Computed values

compound  symmetry  system  theory  remark  result
Si  Fd-3m  Ga on Si's site at the coherent twin boundary on (111), charge 0, with its carrier, as in a heavily doped crystal  PBEsol on rescaled r²SCAN geometries (VASP)  not checked against measurements  segregation energy (on the site nearest the fault plane, negative if bound) -0.056 eV
metallic silver (Ag)  Fm3̄m  O trapped at a vacancy, O coordination: 4 Ag, incl. E_f(vacancy), O source: H₂O, H₂ released  r²SCAN+rVV10 on rescaled r²SCAN geometries  not checked against measurements  solution energy (without zero-point energy) 2.92 eV; solution energy (with zero-point energy from r2SCAN) 2.66 eV
freestanding (100)-oriented Hf₀.₅Zr₀.₅O₂ thin film 2 cation layers thick, cut from the ferroelectric orthorhombic Pca2_1 phase  -  bulk P ∥ c, alternating Hf/Zr planes, unpassivated, faces labeled by P as cut  r²SCAN+rVV10  not checked against measurements; the film left that phase as it relaxed, and what it became depends on the search  mean cation Bader charge in cation layer 1 (counted from the polarization's positive face) 2.59 e; mean cation Bader charge in cation layer 2 (counted from the polarization's positive face) 2.59 e
β-gallium sesquioxide  C2/m  Ga vacancy, Ga site with O coordination number 4 and average bond distance 1.84 Å, supercell moment 2 μB for charge +1, 1 μB for charge 0  r²SCAN + one-dimensional multiphonon theory with HSE06 coupling  the same atoms are lower as another defect; one charge is never the lowest (negative U); the spin is unsure; the host also self-traps holes; from an extrapolated curve; such values missed their lab check badly, and real capture can be far faster  direct multiphonon capture cross-section at 300 K (hole capture at charge 0) 1.1e-15 cm²
one H2O molecule on free-standing graphene with a divacancy whose 4 rim atoms are replaced by O  -  -  transition-state theory on RPBE-D3(0) on r²SCAN+rVV10 geometries  not checked against measurements; rough, by a factor of ten or more; no tunnelling  log10 of the rate of crossing the barrier through the sheet in s⁻¹ (per opening, from the gas at 1 bar, 25 °C) -67.3; log10 of the rate of crossing the barrier through the sheet in s⁻¹ (per opening, from the gas at 1 bar, 400 °C) -27.0
β-Si₃N₄(0001) surface terminated with 6.0 NH₂ and 6.0 NH per nm²  -  band of the N-H stretch of NH bonded to two Si (one mode per cell) at the reacting site before the step N-HfCl3* + NH3 → N-HfCl2(NH2)* + HCl (earlier: HfCl4 binds at N-H and loses Cl as HCl), 1.5 nm² per periodic cell  GGA-PBEsol  such values missed their lab check in r2SCAN+rVV10  harmonic wavenumber 3383 cm-1
aqueous cleavage of the Si-Ge bond of Si(OSiH3)2(GeH3)-GeH3 (a cluster model of SiGe under its native oxide) by HF  -  3 extra explicit H2O, [etchant] = 1 M, associative pathway  r²SCAN-D4/SMD//B3LYP-D4  this method missed its lab check; in ωB97M-V/SMD it lies below a neighboring minimum, so is no barrier from that side  Gibbs energy of the third transition state relative to the separated reactants (H transfer, 25 °C) 25.6 kJ/mol
amorphous multicomponent oxide with In, Ga and Zn cations in a mole ratio of 5:1:6  -  O atom (of a hydroxyl; neighbours Zn at 2.05 Å (which has 4 O), In at 2.10 Å (6 O), In at 2.54 Å (6 O); H at 0.971 Å; 0.97 Å from the defect) at interstitial H (charge +1; as a hydroxyl; nearest metals Zn at 2.2 Å, Zn at 2.5 Å, In at 2.6 Å, In at 2.7 Å and Ga at 2.9 Å)  HSE06 on r²SCAN geometries  such values missed their lab check; a learned potential made the glass  quadrupole coupling C_Q of ¹⁷O -6.23 MHz; field-gradient asymmetry η 0.33
amorphous InGaZnO₄ cooled from the melt at 3 K/ps  -  O atom (bonded to 1 In, 1 Ga and 1 Zn; 2.36 Å from the defect) at an O vacancy holding one H (charge -1; as H on metal; the missing O was bonded to 2 Ga and 1 Zn; nearest metals Ga at 1.6 Å, Zn at 1.7 Å, Ga at 2.1 Å, Ga at 3.1 Å and Zn at 3.5 Å)  r²SCAN  not checked against measurements; a learned potential made the glass; it may ionize in a larger cell; metals trap two of the electrons, and in HSE06 such forms are almost never as stable as charge +1; without the cell's charged background, about 0.2 eV higher per unit of positive charge; with the core hole its sign may differ  initial-state O 1s binding-energy shift (relative to its element's mean in the defect-free film) -0.33 eV; initial-state O 1s binding-energy shift (relative to the same atom without the defect) -0.01 eV
clean In₂O₃(111), bixbyite (D5_3) structure  -  reaction In* + TiF4(g) → [1 Ti in In's place, with 1 F adsorbed]* + InF3(g) at a top In atom (originally bonded to 5 O), 1.78 nm² slab cell  ωB97M-V//r²SCAN+rVV10  not checked against measurements  reaction energy of the conversion 1.43 eV
amorphous multicomponent oxide with In, Ga and Zn cations in a mole ratio of 2:1:2  -  In atom (neighbours O at 2.05, 2.07, 2.16 and 2.23 Å; nearest metal Zn at 2.98 Å; 2.13 Å from the defect) with the most spin in its sphere at an O vacancy (charge +1; the missing O was bonded to 1 In, 1 Ga and 1 Zn; nearest metals In at 2.1 Å, Zn at 2.2 Å, Ga at 2.5 Å, Zn at 3.4 Å and Zn at 3.5 Å)  LAK on r²SCAN geometries  not checked against measurements; a learned potential made the glass; it may ionize in a larger cell; the isotropic part lacks core polarization; this form is never the stable one in HSE06  isotropic ¹¹⁵In hyperfine coupling 2941 MHz; principal ¹¹⁵In hyperfine value (smallest in size) 2855 MHz; principal ¹¹⁵In hyperfine value (middle in size) 2859 MHz; principal ¹¹⁵In hyperfine value (largest in size) 3109 MHz
amorphous multicomponent oxide with In, Ga and Zn cations in a mole ratio of 1:3:6  -  O atom (bonded to 2 In, 1 Ga and 1 Zn; 3.32 Å from the defect) at an O vacancy holding one H (charge +1; as H on metal; the missing O was bonded to 1 In, 1 Ga and 1 Zn; nearest metals Ga at 2.0 Å, Zn at 2.3 Å, In at 2.7 Å, Zn at 3.3 Å and Zn at 3.5 Å)  LAK on r²SCAN geometries  such values missed their lab check; a learned potential made the glass; includes a lasting rearrangement of the glass  quadrupole coupling C_Q of ¹⁷O 4.00 MHz